Simulation summary

r2SCAN+rVV10 with HSE06 band edges predicts that a cubic CdS(110)/orthorhombic Si2CN4(100) stack has a valence offset (film less substrate) of 0.729 eV and a conduction offset (film less substrate) of -2.93 eV.
r2SCAN+rVV10 with HSE06 band edges gives P63mc KSnAs(10-10) on Pm-3m BaSnO3(100) a valence offset (film less substrate) of 2.92 eV and a conduction offset (film less substrate) of 1.19 eV.
r2SCAN+rVV10 with HSE06 band edges predicts that monolayer GeSe on Ti(11-20) (remark: the sheet didn't stay whole; this method failed a lab check: a barrier's change between two contacts, against spectra) has an electron barrier of 1.15 eV and a hole barrier of 0.724 eV.
r2SCAN+rVV10 with HSE06 band edges predicts that a cubic GaP(110)/orthorhombic SiSe2(110) stack has a valence offset (film less substrate) of 1.03 eV and a conduction offset (film less substrate) of 0.584 eV.